First-principles data

[rev-vdW-DF2//r²SCAN+rVV10] α-cristobalite SiO2(101) with 4.9 single silanols per nm², (dimethylamino)trimethylsilane adsorbed, 1.63 nm² cell (remark: not checked against measurements): molecular adsorption energy (negative if bound) = -0.97 eV
[r²SCAN+rVV10] clean W(110), (benzene)(1,3-cyclohexadiene)ruthenium adsorbed, 1.13 nm² cell (remark: crowded by its periodic images; the adsorbed molecule has a nearly broken bond): molecular adsorption energy (negative if bound) = -5.32 eV
[rev-vdW-DF2//r²SCAN+rVV10] TiN(100) (clean surface), TiCl4 adsorbed on a full inhibitor layer of acetylacetone (enol) (bound by Hacac → C5H7O2* + ½ H2; 3.4 per nm²), less one molecule per cell,, 1.78 nm² cell (remark: not checked against measurements; it binds more strongly between the inhibitors; the adsorbed precursor is ionized, so this holds only at about one per cell): molecular adsorption energy (negative if bound) = -0.77 eV
[rev-vdW-DF2//r²SCAN+rVV10] bare Ru(0001), H2O adsorbed on a full inhibitor layer of acetylacetone (enol) (bound by Hacac → C5H7O2* + ½ H2; 2.5 per nm²), 1.57 nm² cell (remark: r2SCAN+rVV10 missed its lab check on layers' densities and losses): molecular adsorption energy (negative if bound) = -0.45 eV
[rev-vdW-DF2//r²SCAN+rVV10] a-Al2O3 with a surface OH coverage of 7.2 per nm², (benzene)(1,3-cyclohexadiene)ruthenium adsorbed, 1.11 nm² cell (remark: not checked against measurements; includes a surface proton's move; one patch of a glass that a learned potential made; the slab has a lower form): molecular adsorption energy (negative if bound) = -0.81 eV
[rev-vdW-DF2//r²SCAN+rVV10] amorphous Si3N4 film surface with NH2 and NH site densities of 4.3 and 4.3 nm⁻², respectively, WOCl4 adsorbed, 1.16 nm² cell (remark: not checked against measurements; includes a surface proton's move; one patch of a glass that a learned potential made; the slab has a lower form): molecular adsorption energy (negative if bound) = -1.79 eV
[HSE06-D3(BJ)//r²SCAN+rVV10] amorphous HfO2 (6.7 OH/nm²) after the reaction Ru(dmbd)(CO)3 → Ru(dmbd)(CO)2* + CO, H2 adsorbed, 1.19 nm² cell (remark: not checked against measurements; one patch of a glass that a learned potential made; the precursor's own reaction is doubtful): molecular adsorption energy (negative if bound) = -0.09 eV